First-principles data

| formula | symmetry | method | bandgap calculated with spin–orbit coupling (SOC) [eV] |
|---|---|---|---|
| V6Au | R-3, rhombohedral | r2SCAN | 0.00 |